Calculated properties

Within DFT (r2SCAN), CsLiCdF₄ (P4/mmm) is found to have a directionally averaged hole effective mass (harmonic mean) of 1.518 m0.
NbTi₃Ge₄ (Pmmm) was studied in DFT-PBEsol, where its V/N equals 15.8 Å^3/atom.